Calculated properties

Zr2Pd2AlBi [I-42d]
functional: HSE06 with spin–orbit coupling
undoped Seebeck coefficient with scattering by density of states (600 K): -543 μV/K
undoped Seebeck coefficient with scattering by density of states (900 K): -381 μV/K

YScW2N6 [C2/c], holes
functional: HSE06 with spin–orbit coupling
Seebeck coefficient at 300 K (doping 1e+18 per cm³): 552 μV/K
Seebeck coefficient at 300 K (doping 1e+19 per cm³): 355 μV/K
Seebeck coefficient at 300 K (doping 1e+20 per cm³): 172 μV/K
Seebeck coefficient at 300 K (doping 1e+21 per cm³): 53 μV/K

BaMo2O4(PO4)2 [P21/c], at T = 300 K
functional: r2SCAN meta-GGA
median free path (heat carriers): 14 nm
median speed (heat carriers): 2.3 km/s
median lifetime (heat carriers): 6.4 ps

ZrIrBi [F-43m], at 600 K
functional: r2SCAN meta-GGA
frequency below which heat is carried in 100 nm grains (50%): 66 cm-1
frequency below which heat is carried in 100 nm grains (90%): 127 cm-1